First-principles data

According to r2SCAN+rVV10, a loss peak (mostly the O-H stretch of OH bonded to Hf; the higher in wavenumber of 2 such) in the infrared difference spectrum (after less before, reacting groups only, field normal to the surface, 20 cm-1 line width) of the step Hf-O-H* + ZnEt2 → Hf-O-ZnEt* + C2H6 (earlier: HfCl4 binds at O-H and loses Cl as HCl, then H2O replaces the grafted group's Cl with OH, releasing HCl (three times)) on (101)-oriented alpha-cristobalite SiO2 with 4.9 Q3 Si-OH surface sites per nm² (cell covering 1.6 square nanometres) (remark: such values missed their lab check in r2SCAN+rVV10; the product may have lower forms) has a harmonic wavenumber of 3928 cm-1.